Computed values

compound  system  method  remark  s-projected atomic spin population (PAW sphere) [electrons]  p component of the local spin magnetization in the PAW sphere [electrons]  d spin density integrated over the atom's PAW sphere [electrons]
low-density non-crystalline InGaZnO4 (mass density 5.24 g/cm³)  In atom (neighbours O at 2.07, 2.11, 2.16, 2.16 and 2.21 Å; nearest metal Ga at 2.99 Å; 7.29 Å from the defect) at an O vacancy holding one H (charge 0; as H on metal; the missing O was bonded to 1 In, 1 Ga and 1 Zn; nearest metals Ga at 1.7 Å, Zn at 1.9 Å, Zn at 2.9 Å, In at 3.1 Å and In at 3.6 Å)  HSE06 on r2SCAN geometries  a learned potential made the glass; it may ionize in a larger cell  0.005  0.001  0.000